Calculated properties

Q: What does SCAN+rVV10 give for MgCd2ZnTe3S (space group Cm)?
A: The theoretical band gap is 1.32 eV.

Task: estimate the DFT-r2SCAN result for the (100) surface plane of HfTaN (space group P4/nmm) (8.2 Å film).
Answer: theoretical band gap 0.00 eV

Task: estimate the HSEsol result for Zr3CoSi2 (space group Pnma).
Answer: theoretical band gap 0.00 eV

Q: What does DFT-HSE06 give for the (100) surface of Sr2ZnPAs (space group P21/m) (21.1 Å film)?
A: The theoretical band gap is 1.10 eV.